Formula  Space group  Case  Functional  Remark  Energy of substitution [eV]
MAX-phase GaMo$_2$C  -  Se on the C site, site fraction 1/8  SevenNet-l3i5 (machine-learned potential)  -  2.35
Ni2InBi  P-6m2  Sn substituting for Bi (site 1 of 2), 1 in 9  DFT (LDA)  doubtful: it includes the strain energy of another functional's geometry  -0.65
stannite-type silver zinc tin sulfide  -  Cd on the Ag site, site fraction 1/8  hybrid DFT (HSE06)  doubtful: it includes the strain energy of another functional's geometry  0.14
tetragonal Mo$_5$Ta$_3$  P4/mmm, No. 123  vanadium on the Mo site (next to 2 Mo and 6 Ta), site fraction 1/20  DFT (r2SCAN)  -  0.22
Zr6RuBi2  P31m  Na substituting for Zr (14-fold site), 1 in 18  r2SCAN+SOC  doubtful: it includes the strain energy of another functional's geometry  1.64
A15 PtV$_3$  -  Cu on the Pt site, site fraction 1/8  DFT-PBEsol  -  1.90
α-GeSe  Pnma  Fe substituting for Ge, 1 in 16  DFT (LDA)  doubtful: it includes the strain energy of another functional's geometry  1.83
β-GaSe  P63/mmc  Ru substituting for Ga, 1 in 16  r2SCAN+D3(BJ)-ATM  doubtful: it includes the strain energy of another functional's geometry  2.69
La5In2As  I4/mcm  Sn substituting for As, 1 in 4  DFT (LDA)  doubtful: it includes the strain energy of another functional's geometry  0.75
orthorhombic InSc$_2$YN$_4$  Pmmm, No. 47  Ge on the In site, site fraction 1/4  PET-OMat-S+D3(BJ) (machine-learned potential)  -  0.57
Ga2AlP3  Pm  Cd substituting for Al (site 1 of 2), 1 in 4  DFT (r2SCAN)  -  2.20
monoclinic H$_2$Cu$_3$O$_2$F$_4$  P2$_1$/c, No. 14  S on the O site, site fraction 1/8  DFT-PBEsol  not the ground state  2.39